Simulation summary

When Al2InGaO6 (aluminum indium gallium oxide) (space group P-6m2, hexagonal) is calculated with DFT (PBEsol), the conduction-band effective mass is 0.27 m0.
When Pd2VO4 (space group P42/mbc) is calculated with PBE+U, the average volume per atom is 15.1 Å³ per atom.